Simulation summary

Q: What does hybrid DFT (HSE06) give for interstitial O near the interface of amorphous HfO2 on amorphous InGa3Zn2O8 (0.4 Å into the amorphous InGa3Zn2O8 from interface 2, bonded to 1 Ga + 1 Hf + 1 O at charge 0, bonded to 1 Ga + 2 Hf + 1 Zn at charge -2) (remark: one site in one model; a metastable level; this method missed its lab check)?
A: The (-1/-2) charge transition level above the VBM of amorphous InGa3Zn2O8 is 1.59 eV, the thermodynamic transition level (-1/-2), energy below the conduction band minimum of amorphous InGa3Zn2O8 is 1.27 eV, the (-1/-2) charge transition level above the VBM of amorphous HfO2 is 1.52 eV and the thermodynamic transition level (-1/-2), energy below the conduction band minimum of amorphous HfO2 is 4.04 eV.

Q: What does DFT (r2SCAN) give for Cu_Ga near the a-Al2O3/a-InGa3Zn2O8 interface (0.4 Å into the amorphous InGa3Zn2O8 from interface 1, at a site bonded to 4 O) (remark: one site in one model; a metastable level in HSE06; the glass itself may hold the carrier; includes a wider rearrangement of the stack; not converged with the cell's size; its depth differs with its charge)?
A: The (+3/+2) charge transition level above the VBM of amorphous InGa3Zn2O8 is 0.26 eV, the (+3/0) charge transition level above the VBM of amorphous InGa3Zn2O8 is 0.12 eV and the (+2/+1) charge transition level above the VBM of amorphous InGa3Zn2O8 is 0.92 eV.